Compound  Space group  Case  Functional  Remark  Surface energy [J/m2]
PuCl3  P63/m  (0001) surface, 8.3 Å film  CHGNet 0.3.0 (machine-learned potential)  -  0.1
(110)-oriented HfTi4C5 surface  I4/mmm  thickness t = 6.6 Å  r²SCAN+rVV10  -  2.0
(110)-oriented AuO surface  P21/c  thickness t = 10.9 Å  HISS  doubtful: it includes the strain energy of another functional's geometry  1.3
(001)-oriented NiAu2Zn2 surface  C2/m  thickness t = 15.9 Å  vdW-DF2  doubtful: it includes the strain energy of another functional's geometry  0.2
(100)-oriented AuIn8 surface  I4/mmm  thickness t = 4.9 Å  r2SCAN meta-GGA  doubtful: the cells may differ in a second way, such as a distortion that only some of them made, so their differences needn't come from the stated change  0.5
(100)-oriented Y2Rh2Au surface  P4/mbm  thickness t = 7.1 Å  TM  doubtful: it includes the strain energy of another functional's geometry  1.8
(11-20)-oriented Sc2AsTe surface  P63/mmc  thickness t = 9.8 Å  r2SCAN meta-GGA  -  1.1
(100)-oriented La8AgGa2 surface  C2/m  thickness t = 18.1 Å  HSE06 hybrid DFT  doubtful: it includes the strain energy of another functional's geometry  0.9
(001)-oriented Ni5GeAs2 surface  Immm  thickness t = 5.6 Å  PET-OMat-S (machine-learned potential)  -  1.1
(111)-oriented Ba2Sr6Au surface  Fm-3m  thickness t = 7.0 Å  HSE06 hybrid DFT  doubtful: it includes the strain energy of another functional's geometry  0.3
(001)-oriented CaIn2Ir4Sn4 surface  I-42m  thickness t = 14.5 Å  SevenNet-l3i5 (machine-learned potential)  -  0.6
TiPdP  Pnma  (001) surface, 3.6 Å film  r2SCAN meta-GGA  doubtful: it includes the strain energy of another functional's geometry  1.8
V2Pt  Fmmm  (001) surface, 17.6 Å film  MEAM (force field)  -  2.4
(110)-oriented MnFeNi2 surface  Pmmm  thickness t = 4.0 Å  MEAM (force field)  not the ground state; doubtful: the cells may differ in a second way, such as a distortion that only some of them made, so their differences needn't come from the stated change  1.9
(11-20)-oriented Pt2NiCuAl6 surface  P3m1  thickness t = 6.2 Å  r2SCAN meta-GGA  -  1.6
(110)-oriented ZrAgAl surface  I4mm  thickness t = 10.7 Å  HSE06 hybrid DFT  doubtful: it includes the strain energy of another functional's geometry  1.5
(100)-oriented Ba2LaRh surface  P4/nmm  thickness t = 6.1 Å  vdW-DF-cx  doubtful: it includes the strain energy of another functional's geometry  0.9
(010)-oriented In3Se4 surface  C2/m  thickness t = 9.9 Å  HSE06 hybrid DFT  doubtful: it includes the strain energy of another functional's geometry  0.2
(0001)-oriented Cs2ThI6 surface  P-3m1  thickness t = 6.8 Å  r²SCAN+D4  -  0.1
(001)-oriented Ba2MgO3 surface  C2/c  thickness t = 18.7 Å  SG4  doubtful: it includes the strain energy of another functional's geometry  0.7
(11-20)-oriented double perovskite La2FeCoO6 surface  R-3  thickness t = 5.4 Å  r2SCAN meta-GGA  -  1.1
(110)-oriented potassium hexafluorozirconate surface  C2/c  thickness t = 11.3 Å  r²SCAN+SOC  -  0.4
WSb2S  C2/m  (010) surface, 6.4 Å film  MACE-MPA-0 (machine-learned potential)  -  0.5
(100)-oriented LaAu2Ag2 surface  I4/mmm  thickness t = 6.0 Å  r2SCAN meta-GGA  -  1.1